Computed values

crystal & system & method & average relative displacement of anions and cations on polarization reversal [Å] & path-averaged dynamical charge of the anion [e] \\
\hline
wurtzite Al0.67Sc0.33N with La on 12.5% of the cation sites & stress-free, one quasi-random Al26Sc16La6N48 cell, uniform polarization reversal through the layered hexagonal structure & r2SCAN+rVV10 & 1.053 & -3.02 \\
HfO$_{2}$ in space group Pca2₁ (No. 29) & stress-free, uniform polarization reversal with oxygen crossing the cation planes, through Pbcm & r2SCAN+rVV10 & 0.689 & -2.04 \\